We ran ωB97M-V/SMD//B3LYP-D4 with no outer waters on the aqueous [Hf(C₂H₂O₃)(OH)₂(H₂O)₃] complex (pentagonal bipyramidal, singlet, ligand bound by 1 alcohol O and 1 carboxyl O; ligand, in any protonation state: glycolate) and found that its Wiberg bond order from Hf to the ligand's alcohol O is 0.69, its Hf–O(carboxy) WBI is 0.48, its lowest Hf–OH Wiberg bond index is 0.73, its maximum Hf–OH Wiberg bond index is 0.83, its lowest Hf–O(H2O) WBI is 0.30 and its maximum hafnium–water bond order (Wiberg) is 0.31.